First-principles data

clean Ru(0001), surface Ru atom (bonded to 9 Ru, and to Cl of the adsorbate; level with the adsorbate-free surface's top heavy atom; one of 4 alike) beside intact adsorbed WCl5, surface coverage 0.99 nm⁻²
functional: r2SCAN on r2SCAN+rVV10 geometries
remark: at best metastable, as a reacted form is lower
net Bader charge of the ruthenium atom in the ground state: 0.05 e
final-state Bader charge of Ru, including the core-hole charge: -0.22 e
highest minus lowest initial-state Ru 3d5/2 core-level shift (CLS) among like atoms: 0.05 eV